Task: estimate the DFT-PBE result for NbO2 (niobium dioxide) [C2/m] (-1.5% uniaxial deformation along [001]).
Answer: longest distance from O to its first shell of neighbours 2.131 Å and mean transverse strain 0.422 %

Task: estimate the DFT-PBEsol result for karrooite (magnesium dititanate) (P = 3 GPa).
Answer: longest distance from O to its first shell of neighbours 2.181 Å and change in volume -1.687 %